Computed values

PET-OMat-S (machine-learned potential) predicts that LaZn3Ge (space group I4mm) has a lowest q = 0 optical phonon frequency ν$_{opt}$ (minus sign if imaginary) of 69.61 1/cm. LDA predicts that LiO (lithium peroxide) (space group P4$_2$/mnm) (at a pressure of 12 GPa) has a lowest q = 0 optical phonon frequency ν$_{opt}$ (minus sign if imaginary) of -133.2 1/cm, an average high-frequency dielectric constant of 2.870, a zero-frequency electronic refractive index (directional average) of 1.694 and a n$_e$ − n$_o$ of -0.188.